Calculated properties

Compound; Space group; Case; Functional; Remark; Result
PtBaSi3; I4mm; (100) facet, d_slab = 11.0 Å; r²SCAN+SOC; -; density of states within about 0.2 eV of the Fermi level 0.394 states/eV per atom
AlZn2Au2; Cmc21; (010) facet, d_slab = 13.7 Å; r²SCAN; -; density of states within about 0.2 eV of the Fermi level 0.380 states/eV per atom
Ga4PtIr3; P4/mmm; (110) facet, d_slab = 8.2 Å; HISS; -; density of states within about 0.2 eV of the Fermi level 0.261 states/eV per atom
CaLaS2; P4/mmm; (110) surface, 14.3 Å film; r²SCAN+SOC; -; density of states within about 0.2 eV of the Fermi level 0.352 states/eV per atom
Zn4Ag4Au5; I4/m; (110) facet, d_slab = 14.2 Å; HSE; -; density of states within about 0.2 eV of the Fermi level 0.258 states/eV per atom
Ti2Pd2Sn; R-3m; (0001) surface, 4.7 Å film; GGA-PBEsol; -; "density of states within about 0.2 eV of the Fermi level 0.974 states/eV per atom; spin polarisation near the Fermi level 22.50 %; largest spin moment on one atom 0.458 μB"
PtCs4O4; I4/m; (001) facet, d_slab = 8.8 Å; GGA-PBEsol; -; density of states within about 0.2 eV of the Fermi level 1.129 states/eV per atom
MoHf5N6; P-62m; (10-10) facet, d_slab = 4.6 Å; HSE; -; density of states within about 0.2 eV of the Fermi level 0.510 states/eV per atom
Ta3WMo2; -; (100) film, about 9 Å thick (on the ordered crystal's own axes), with Ru for the outermost Mo; GGA-PBEsol; doubtful; density of states within about 0.2 eV of the Fermi level 0.789 states/eV per atom
inverse Heusler CoMn2Ge; -; (110) facet, d_slab = 4.0 Å; r²SCAN; -; "density of states within about 0.2 eV of the Fermi level 0.618 states/eV per atom; largest spin moment on one atom 3.946 μB"
Sn4NiLa2; Amm2; (110) facet, d_slab = 6.4 Å; GGA-PBEsol; -; density of states within about 0.2 eV of the Fermi level 0.452 states/eV per atom
NbW2; P-3m1; (10-10) surface, 15.6 Å film; r²SCAN+SOC; -; density of states within about 0.2 eV of the Fermi level 0.647 states/eV per atom
Mo5W4Nb; P4/mmm; (101) facet, d_slab = 9.3 Å; HSEsol; -; density of states within about 0.2 eV of the Fermi level 0.631 states/eV per atom
NiPt4Fe4; I4/mmm; (110) facet, d_slab = 11.4 Å; GGA-PBEsol; -; "density of states within about 0.2 eV of the Fermi level 1.004 states/eV per atom; spin polarisation near the Fermi level -54.79 %; largest spin moment on one atom 3.108 μB"
Y3ZnGa3Ge2; P-62m; -; r²SCAN+SOC; -; density of states within about 0.2 eV of the Fermi level 0.299 states/eV per atom
CuCo2Hf3; P4/mmm; (110) facet, d_slab = 4.4 Å; r²SCAN; -; density of states within about 0.2 eV of the Fermi level 0.853 states/eV per atom
Ni5Si; -; (010)-oriented film, thickness ≈ 11 Å, Cu substituted for the outermost Ni; HSE; -; density of states within about 0.2 eV of the Fermi level 0.453 states/eV per atom
Rh2ScSi2; I4/mmm; (100) facet, d_slab = 5.9 Å; LDA; -; density of states within about 0.2 eV of the Fermi level 0.516 states/eV per atom
AlCu4Pt3; R3m; -; r²SCAN; -; density of states within about 0.2 eV of the Fermi level 0.472 states/eV per atom
Ga5Mn2Ti; I4/mmm; (100) facet, d_slab = 3.8 Å; PBEsol+SOC; -; "density of states within about 0.2 eV of the Fermi level 1.118 states/eV per atom; largest spin moment on one atom 3.243 μB; largest orbital moment on one atom, in size 0.011 μB"
LaSrTeSe; R3m; (11-20) facet, d_slab = 8.8 Å; r²SCAN+rVV10; -; density of states within about 0.2 eV of the Fermi level 0.558 states/eV per atom
Ge3Te4; -; (001) film, about 12 Å thick, with S for the outermost Te; OFR2; doubtful; density of states within about 0.2 eV of the Fermi level 0.355 states/eV per atom
V5TaC4; C2/m; (100) facet, d_slab = 18.4 Å; r²SCAN; -; density of states within about 0.2 eV of the Fermi level 0.704 states/eV per atom
AlGa2; P4/mmm; (001) facet, d_slab = 6.1 Å; HSE; -; density of states within about 0.2 eV of the Fermi level 0.492 states/eV per atom